{"compound": "wurtzite gallium mononitride", "space_group": "P63mc", "system": "K dopant on a Ga site, charge -2, no free-carrier scattering, 1e20 defects/cm³, 300 K, relaxation-time approximation", "method": "PBEsol (partly with r2SCAN force constants) + T-matrix and Boltzmann transport", "remark": "the same calculation in r2SCAN missed its lab check on dopants that give free carriers; the defect's scattering is probably a little low", "50% accumulation frequency of the lattice thermal conductivity [THz]": 2.0, "phonon MFP at 50% thermal conductivity accumulation [nm]": 530}